A zinc substitutional on silicon (Zn<sub>Si</sub>) in TiSi (Pnma) (chemical potentials bounded by the elemental phases or spontaneous vacancy formation, competing compounds not considered) was studied in optB86b-vdW on r2SCAN geometries (remark: not checked against measurements), where its solution energy of Zn under Ti-rich conditions, relative to bulk Zn equals -0.42 eV and its solution energy of Zn under Si-rich conditions, relative to bulk Zn equals 1.13 eV.
Within optB88-vdW//rev-vdW-DF2, the reaction Ti(C6H6)2* → Ti(cyclo[CCHCHCHCHCH])(C6H6)* + H* on Si/Ti-terminated C54-TiSi2(131) (axes a < b < c) (remark: the same calculation in rev-vdW-DF2 missed its lab check; the barrier may be too low, as DFT didn't follow the whole path) is found to have an E<sub>TS</sub> − E<sub>IS</sub>, with the adsorbed reactant as initial state of 0.59 eV and a transition-state energy relative to the gas-phase reactant of -0.90 eV.
Within LAK ΔSCF on r2SCAN geometries, an O atom (neighbours Zn at 2.11 Å (which has 5 O), Zn at 2.16 Å (4 O), In at 2.17 Å (5 O), In at 2.18 Å (3 O); 2.62 Å from the defect) at an O vacancy (charge 0; the missing O was bonded to 2 In and 1 Zn; nearest metals In at 1.2 Å, In at 2.1 Å, Zn at 2.2 Å, Zn at 3.1 Å and In at 3.4 Å) in non-crystalline In-Zn oxide of metal composition In:Zn = 5:1 (remark: not checked against measurements; a learned potential made the glass) is found to have an O 1s chemical shift in binding energy, referenced to the average of all O sites in the defect-free film of -0.28 eV.
The reaction Al(dmae)3* → Al vacancy + Al(dmae)3(g) (dmae = 2-dimethylaminoethoxide) at a top Al atom (originally bonded to 3 O and 3 F) on fluorinated α-phase Al<sub>2</sub>O<sub>3</sub>(0001) with 15.3 F per square nanometre (in-plane supercell area: 1.37 nm2) was studied in HSE06-D3(BJ)//r2SCAN+rVV10 (remark: not checked against measurements; a state may be metastable; crowded by its periodic images), where its E<sub>des</sub> of the etch product equals 3.48 eV.
the elementary step HCOOH* → HCO* + OH* on Mo(321) at an I precoverage of 5.4 nm⁻² (periodic surface cell of 1.11 square nanometres) was studied in harmonic transition-state theory on r2SCAN+rVV10//rev-vdW-DF2 (remark: the same calculation in rev-vdW-DF2 missed its lab check on clean surfaces' barriers; the layer rearranges into a higher form than its reference, and a lower one may exist), where its log10(k<sub>f</sub>/s⁻¹) at 200 °C equals 9.0, its log10(k<sub>f</sub>/s⁻¹) at 300 °C equals 9.7, its log10(k<sub>f</sub>/s⁻¹) at 400 °C equals 10.2 and its log10 of the site-normalized backward rate constant in s⁻¹ at unit coverages, 300 °C equals -4.3.
Within ωB97X-D3(BJ), the gas-phase conversion of Al(CH<sub>3</sub>)(OH)Cl to Al(OH)<sub>2</sub>Cl via protonolysis by H<sub>2</sub>O with release of CH<sub>4</sub> is found to have a new Al–O bond length in the first product of 1.68 Å, an Al–O Mayer bond order in the first product (new bond) of 1.26, a q<sub>Hirshfeld</sub>(Al) in product 1 of 0.67 e, a r(H–C) for the bond formed in the second product of 1.10 Å and a Mayer bond order of the new H-C bond in the second product of 1.00.
Within r2SCAN meta-GGA, a Ga atom (bonded to 4 O; 3.54 Å from the defect) at interstitial H (charge +1; as a hydroxyl; nearest metals Ga at 2.4 Å, Ga at 2.4 Å, Ga at 2.8 Å, Ga at 3.0 Å and Ga at 3.3 Å) in amorphous Ga<sub>2</sub>O<sub>3</sub> (remark: not checked against measurements; a learned potential made the glass; without the cell's charged background, about 0.2 eV higher per unit of positive charge; with the core hole its sign may differ) is found to have an initial-state Ga 1s core-level shift (CLS) from the mean Ga binding energy in the defect-free film of -0.14 eV and an initial-state Ga 1s core-level binding energy shift relative to the same atom in the defect-free structure of 0.08 eV.
Within DD-PBE0 on HSE06 geometries, the titanium–lutetium complex (Ti<sub>Hf</sub>–Lu<sub>Hf</sub>) in monoclinic HfO<sub>2</sub> (P2<sub>1</sub>/c) (charge +2, spin 3/2, about C1 symmetry, nucleus: Hf with 7 O at 2.03 to 2.29 Å, 2.29 Å from the atom with the most spin) is found to have an atomic spin population (Voronoi partitioning) of -0.021 electrons.
Within ωB97M-V/C-PCM//B3LYP-D4, the aqueous oxidation of the Si-H bond of Si-H on the dimer of a nine-atom cage cut from Si(100) and capped with H (a cluster model of silicon) by peracetic acid with HF (3 further explicit waters, etchant at 1 mol/L, its parts already together, one-step oxidation) (remark: this method missed its lab check) is found to have an effective activation Gibbs energy at 25 °C (maximum rise above the lowest preceding minimum, reactants included) of 141.1 kJ/mol and a log10 of the Eyring rate constant per bond (s⁻¹) at 25 °C and 1 M preassociated etchant of -11.9.
Within r2SCAN on HSE06 geometries, the hydrogen–boron complex (H<sub>i</sub>–B<sub>Ga</sub>) in cubic GaAs (charge 0, spin 1/2, about C3v symmetry, nucleus: As with 4 Ga at 2.44 to 2.46 Å, 3.74 Å from the atom with the most spin, mean of 3 alike) (remark: the isotropic part lacks core polarization; in a test radical the isotropic part was over 25% off the all-electron value) is found to have a Fermi contact hyperfine constant of ⁷⁵As of 53.4 MHz and a ⁷⁵As anisotropic hyperfine constant b (A∥ = a + 2b) of 9.32 MHz.
Within rev-vdW-DF2, the reaction Ni(iPr-amd)2(g) + 1/3 Si3H8(g) → NiSi(s) + 2 CH3CH(CH3)NCHCH3(g) + 4/3 CH3CCH(g) + 2 HCN(g) + 11/3 H2(g) (iPr-amd: N,N'-diisopropylacetamidinate) (remark: this method missed its lab check, putting depositions too far uphill) is found to have a ΔE<sub>rxn</sub> (electronic) of 5.66 eV, a ΔG<sub>rxn</sub> (200 °C, each gas at 1 bar) of -0.89 eV, a ΔG<sub>rxn</sub> (300 °C, each gas at 1 bar) of -2.04 eV and a ΔG<sub>rxn</sub> (400 °C, each gas at 1 bar) of -3.19 eV.
An O atom (bonded to 1 Ga and 2 Zn; 3.51 Å from the defect) at interstitial H (charge -1; as a hydroxyl; nearest metals Zn at 2.6 Å, Zn at 2.6 Å, Zn at 2.6 Å, Ga at 2.7 Å and Zn at 2.7 Å) in amorphous oxide with a metal composition of In:Ga:Zn = 1:3:6 was studied in r2SCAN meta-GGA (remark: not checked against measurements; a learned potential made the glass; metals trap two of the electrons, and in HSE06 such forms are almost never as stable as charge +1; includes a lasting rearrangement of the glass; without the cell's charged background, about 0.2 eV higher per unit of positive charge; with the core hole its sign may differ), where its initial-state O 1s core-level shift (CLS) from the mean O binding energy in the defect-free film equals -0.32 eV and its initial-state O 1s core-level binding energy shift relative to the same atom in the defect-free structure equals 0.07 eV.
Within r2SCAN meta-GGA, diffusion of the pair of substitutional Zr and a vacancy on Al sites along the Σ3 (112)[1-10] symmetric tilt grain boundary in L12 Al3Sc (remark: not checked against measurements) is found to have a defect segregation energy with respect to bulk Al<sub>3</sub>Sc (negative = bound) of -2.51 eV.
Within r2SCAN on r2SCAN+rVV10 geometries, a surface W atom (bonded to O and 10 W, and to C of the adsorbate; 1.1 Å below the adsorbate-free surface's top heavy atom; one of 2 alike) beside the adsorbed product of the step AlMe3 → AlMe2* + Me* on W(110) slab with a p(2×1) array of O adatoms in threefold-coordinated hollows (½ monolayer) (coverage = 0.88/nm2) (remark: the product may have lower forms) is found to have a Bader charge on W in the ground state of 0.59 e, a W Bader charge (core-hole state, incl. hole charge) of 0.02 e and a peak-to-peak variation of the initial-state tungsten 4f7/2 shift among like atoms of 0.06 eV.
The nitrogen–nitrogen complex (N<sub>O</sub>–N<sub>O</sub>) in InGaZnO<sub>4</sub> (P2/m) (row-ordered Ga/Zn, charge state -1, S = 1/2, at the O site (2 Ga + 2 Zn, average distance 2.03 Å) and the O site (2 Ga + 2 Zn, average distance 2.03 Å), approximately C1 symmetry) was studied in r2SCAN on HSE06 geometries, where its total gallium spin population equals -0.02 electrons, its total indium spin population equals 0.00 electrons, its total nitrogen spin population equals 0.82 electrons, its total oxygen spin population equals 0.17 electrons and its total zinc spin population equals 0.03 electrons.
An O atom (bonded to 2 In and 1 Ga; 2.95 Å from the defect) at an O vacancy (charge 0; the missing O was bonded to 3 In; nearest metals In at 1.6 Å, In at 1.8 Å, In at 2.3 Å, Ga at 3.6 Å and In at 3.8 Å) in amorphous In-Ga oxide (In:Ga = 3:1) was studied in r2SCAN meta-GGA (remark: not checked against measurements; a learned potential made the glass; with the core hole its sign may differ), where its initial-state O 1s core-level shift (CLS) from the mean O binding energy in the defect-free film equals -0.11 eV and its initial-state O 1s core-level binding energy shift relative to the same atom in the defect-free structure equals 0.03 eV.
A technetium substitutional on germanium (Tc<sub>Ge</sub>) in rutile GeO<sub>2</sub> (P4<sub>2</sub>/mnm) (charge 0, spin 3/2, about D2h symmetry, nucleus: Ge with 6 O at 1.86 to 1.92 Å, 2.92 Å from the atom with the most spin, mean of 2 alike) was studied in r2SCAN on HSE06 geometries, where its ⁷³Ge NQCC (eQV_zz/h) equals -19.6 MHz and its atomic spin population (Voronoi partitioning) equals 0.011 electrons.
a regular As-As bond with added NH near the interface of Al2O3 on As-terminated In0.5Ga0.5As(001) (depth 1.2 Å in the In<sub>0.5</sub>Ga<sub>0.5</sub>As, upper As-terminated (001) face against Al<sub>2</sub>O<sub>3</sub>, interface 1) was studied in HSE06 hybrid DFT (remark: one site in one model; a lower structure may be missing; includes a wider rearrangement of the stack; not checked against measurements), where its E<sub>pass</sub> with N<sub>2</sub> and H<sub>2</sub> molecules, E<sub>F</sub> at midgap of In<sub>0.5</sub>Ga<sub>0.5</sub>As, negative means exothermic equals 0.05 eV and its passivation reaction energy (negative if exothermic) from NH3, releasing H2 (Fermi level at mid-gap of In0.5Ga0.5As) equals 1.16 eV.
Hf on Al's site next to O on N's site in wurtzite AlN (P63mc) (charge -1, spin 1/2, about Cs symmetry, nucleus: Al with 3 N at 1.94 to 1.96 Å, 2.7 Å from the atom with the most spin) was studied in HSE06 hybrid DFT, where its ²⁷Al C<sub>Q</sub> equals -10.9 MHz, its electric field gradient asymmetry parameter equals 0.37, its atomic spin population (Voronoi partitioning) equals 0.110 electrons, its PAW-sphere s spin population of the atom equals -0.010 electrons, its N<sub>p</sub>↑ − N<sub>p</sub>↓ in the atom's PAW sphere equals 0.005 electrons and its d-orbital spin population in the atom's PAW sphere equals 0.014 electrons.
Within r2SCAN+rVV10 on r2SCAN geometries, an extra Ga atom in amorphous Ga2O3 (Fermi level at mid-gap) (remark: not checked against measurements; a learned potential made the glass) is found to have a lowest-energy charge state of 3 e.
Within r2SCAN meta-GGA, TiO<sub>2</sub> (I4<sub>1</sub>/amd) (anatase structure, shear on the (011) plane along [100], all other stress components relaxed) is found to have a d(Ti–O) of the most stretched bond at shear strain γ = 14% of 1.993 Å, a d(Ti–O) of the most stretched bond at shear strain γ = 14.9% of 1.997 Å, a d(Ti–O) of the most stretched bond at shear strain γ = 15.3% of 2.003 Å, a d(Ti–O) of the most stretched bond at shear strain γ = 15.8% of 2.012 Å and a d(Ti–O) of the most stretched bond at shear strain γ = 17.5% of 2.006 Å.
An In atom (bonded to 5 O; to 6 O without the defect; 2.60 Å from the defect) at an O vacancy (charge +2; the missing O was bonded to 4 In; nearest metals In at 2.6 Å, In at 2.7 Å, In at 2.7 Å, In at 2.8 Å and Zn at 3.4 Å) in non-crystalline In-Zn oxide of metal composition In:Zn = 1:1 was studied in HSE06 on r2SCAN geometries (remark: such values missed their lab check, which had only other elements; a learned potential made the glass; includes a lasting rearrangement of the glass), where its C_Q(¹¹⁵In) equals -335 MHz.
Within r2SCAN meta-GGA, an O atom (bonded to 1 In and 2 Ga at 1.84 to 2.07 Å) in amorphous In-Ga oxide (In:Ga = 1:5) (defect-free, quenched sample 7) (remark: such values missed their lab check; a learned potential made the glass) is found to have a ¹⁷O QCC (C_Q) of 4.70 MHz and a quadrupolar asymmetry parameter η<sub>Q</sub> of 0.17.
Within HSE06 on r2SCAN geometries, an In atom (bonded to 5 O; 3.64 Å from the defect) at interstitial H (charge -1; as H on metal; nearest metals Ga at 1.7 Å, In at 1.9 Å, Ga at 3.0 Å, In at 3.2 Å and In at 3.4 Å) in non-crystalline In-Ga oxide of metal composition In:Ga = 2:1 (remark: such values missed their lab check, which had only other elements; a learned potential made the glass; the structure isn't a minimum in HSE06; usually not the lowest form at this charge) is found to have a C_Q(¹¹⁵In) of 258 MHz.
Iridium hopping between interstitial positions in ZrB<sub>2</sub> (P6/mmm) was studied in optB86b-vdW on r2SCAN geometries (remark: not checked against measurements), where its barrier to migration parallel to the (001) plane equals 3.63 eV, its upper bound on the 3D migration barrier equals 4.07 eV, its relative energy of the true interstitial configuration, referenced to the most stable configuration with the atom on a host site equals 3.39 eV and its migration barrier for purely interstitial diffusion, without occupying a host lattice site equals 0.52 eV.
An O atom (neighbours Ga at 1.85 Å (which has 4 O), Ga at 1.90 Å (3 O), In at 2.14 Å (6 O); 2.48 Å from the defect) at an O vacancy with one H 2.3 Å away (charge 0; as H on metal; the missing O was bonded to 1 In and 2 Ga; the metals nearest to the vacant site are Ga at 1.7 Å, Ga at 2.0 Å, In at 2.2 Å, Zn at 3.1 Å and Ga at 3.2 Å) in amorphous oxide with a metal composition of In:Ga:Zn = 1:4:1 was studied in LAK on r2SCAN geometries (remark: not checked against measurements; a learned potential made the glass; this form is never the stable one in HSE06), where its isotropic component of the ¹⁷O hyperfine tensor equals -33.1 MHz, its ¹⁷O hyperfine principal value (smallest in magnitude) equals -25.2 MHz, its ¹⁷O hyperfine principal value (intermediate in magnitude) equals -25.3 MHz and its ¹⁷O hyperfine principal value (largest in magnitude) equals -48.9 MHz.
Within r2SCAN on r2SCAN+rVV10 geometries, a surface O atom (bonded to 2 La, and to Ta of the adsorbate; 0.1 Å below the adsorbate-free surface's top heavy atom) beside the adsorbed product of the step O-H* + Ta(NtBu)(NEt2)3 → O-Ta(NtBu)(NEt2)2* + HNEt2 on hydroxylated hexagonal La<sub>2</sub>O<sub>3</sub>(0001) with a surface OH concentration of 10.0 × 10¹⁴ cm⁻² (coverage = 0.83/nm2) (remark: one of several forms of this termination; the surface is metastable, as it has a lower form; the product may have lower forms; a little less sure, as it converged slowly) is found to have an O Bader charge (core-hole state, incl. hole charge) of -0.79 e.
Within CCSD(T)//ωB97X-D3(BJ), the gas-phase dissociative electron attachment e⁻ + Te(NHMe)(NEtMe) → Te(NHMe) + NEtMe⁻ (remark: not checked against measurements) is found to have a reaction threshold energy from thermochemistry at 0 K of 1.26 eV.
Within r2SCAN+rVV10, a lone S ad-atom on Pd(111) (remark: not checked against measurements; the slab's magnetism may be an artefact) is found to have an E<sub>ad</sub>, free-atom reference (negative for exothermic adsorption) of -5.189 eV.
the product complex of the gas-phase silylation Ni(tmeda)Cl2 + SiH4 → Ni(tmeda)(SiH3)Cl + HCl (triplet; tmeda: tetramethylethylenediamine) was studied in PW6B95-D3(BJ)//ωB97X-D3(BJ) (remark: not checked against measurements), where its 298 K enthalpy referenced to the isolated reactants equals 104.8 kJ/mol.
The nitrogen–carbon complex (N<sub>O</sub>–C<sub>Si</sub>) in α-quartz SiO<sub>2</sub> (P3<sub>2</sub>21) (most stable configuration of each charge state) was studied in r2SCAN meta-GGA (remark: not checked against measurements), where its lowest principal elastic dipole moment at charge -1 and E<sub>F</sub> = E<sub>v</sub> (positive sign: defect expands the lattice) equals -7.8 eV, its elastic dipole tensor, middle principal component, q = -1, E<sub>F</sub> at VBM, positive if the defect expands the lattice equals -5.3 eV and its largest principal value of the elastic dipole tensor in charge state -1 with the Fermi level at the VBM (positive for lattice expansion) equals -2.6 eV.
Substitutional Li on the Zn site at the Zn-core 30° Shockley partial in ZnS (F-43m) (Burgers vector 1/6⟨112⟩, line along ⟨110⟩, glide plane (111), core structure: glide set, unreconstructed, one defect per 15.2 Å of line) was studied in dielectric-dependent r2SCAN hybrid on r2SCAN geometries (remark: the same calculation in r2SCAN missed its lab check in Si; includes the potential of a charged line, which depends on the cell), where its segregation energy to the dislocation for charge state -1, sign chosen so that positive means attraction equals 0.94 eV.